Calculated properties

- rhombohedral Bi₂Se₃, interstitial P atom (Pᵢ): r2SCAN+rVV10 net atomic charge of P from Bader analysis, defect charge state +5 0.56 e, net atomic charge of P from Bader analysis, defect charge state +3 0.46 e, net atomic charge of P from Bader analysis, defect charge state +1 0.08 e, net atomic charge of P from Bader analysis, defect charge state -1 -0.29 e